Calculated properties

Compound  Space group  Case  Functional  Hole DOS effective mass (G0W0) [m_e]
ilmenite-type lithium metaarsenate  -  -  G0W0 from r2SCAN, with spin-orbit coupling where it matters, at 300 K  14.44
8H-silicon carbide  P6₃mc  -  G0W0 from r2SCAN, with spin-orbit coupling where it matters, at 300 K  1.79
Ge₂Se₆SnZr  P312  start: r²SCAN, carriers: holes  G0W0 from r2SCAN, with spin-orbit coupling where it matters, at 300 K  1.96
Pb2CdGeTe4  R-3m  start: r²SCAN, carriers: holes  G0W0 from r2SCAN, with spin-orbit coupling where it matters, at 300 K  0.49
Se₆Si₂SnZr  C2  -  G0W0 from r2SCAN, with spin-orbit coupling where it matters, at 300 K  1.95
3R-WS2  R3m  -  G0W0 from r2SCAN, with spin-orbit coupling where it matters, at 300 K  0.67
ordered Ba₀.₅Ca₀.₅In₂AsP  P3̄m1  start: r²SCAN, carriers: holes  G0W0 from r2SCAN, with spin-orbit coupling where it matters, at 300 K  0.26
AlGeO₃  P6₃/mcm  start: r²SCAN, carriers: holes  G0W0 from r2SCAN, with spin-orbit coupling where it matters, at 300 K  0.90
Zn2SiO4  I-42d  -  G0W0 from r2SCAN, with spin-orbit coupling where it matters, at 300 K  14.70
MgS₈SbSc₃Zn  R3m  start: r²SCAN, carriers: holes  G0W0 from r2SCAN, with spin-orbit coupling where it matters, at 300 K  3.78
ordered Ga₀.₇₅Al₀.₂₅Sb₀.₅As₀.₅  P4̄m2  start: r²SCAN, carriers: holes  G0W0 from r2SCAN, with spin-orbit coupling where it matters, at 300 K  0.22
ScSiSe3  P-31m  start: r²SCAN, carriers: holes  G0W0 from r2SCAN, with spin-orbit coupling where it matters, at 300 K  4.27
ScSiS3  P-31m  -  G0W0 from r2SCAN, with spin-orbit coupling where it matters, at 300 K  4.51
chalcopyrite cadmium germanium arsenide  I4̄2d  start: r²SCAN, carriers: holes  G0W0 from r2SCAN, with spin-orbit coupling where it matters, at 300 K  0.21
scandium indium telluride (ScInTe₃)  Cmc2₁  -  G0W0 from r2SCAN, with spin-orbit coupling where it matters, at 300 K  0.41
S₁₄Te₁₂W₇  P3  start: r²SCAN, carriers: holes  G0W0 from r2SCAN, with spin-orbit coupling where it matters, at 300 K  4.02
Pb₂S₂SeSr  Immm  start: r²SCAN, carriers: holes  G0W0 from r2SCAN, with spin-orbit coupling where it matters, at 300 K  0.75
ferroelectric orthorhombic zirconium dioxide  -  -  G0W0 from r2SCAN, with spin-orbit coupling where it matters, at 300 K  2.36
lead metaniobate (PbNb₂O₆)  P3̄1m  -  G0W0 from r2SCAN, with spin-orbit coupling where it matters, at 300 K  0.60
ordered BaIn₂As₀.₅P₁.₅  P3m1  start: r²SCAN, carriers: holes  G0W0 from r2SCAN, with spin-orbit coupling where it matters, at 300 K  0.21
cadmium diphosphide (CdP₂)  I4₁22  -  G0W0 from r2SCAN, with spin-orbit coupling where it matters, at 300 K  0.97
ordered In₀.₅Ga₀.₅As₀.₅P₀.₅  Pmm2  start: r²SCAN, carriers: holes  G0W0 from r2SCAN, with spin-orbit coupling where it matters, at 300 K  0.37
ordered CdGeAs₀.₅P₁.₅  Pc  -  G0W0 from r2SCAN, with spin-orbit coupling where it matters, at 300 K  0.50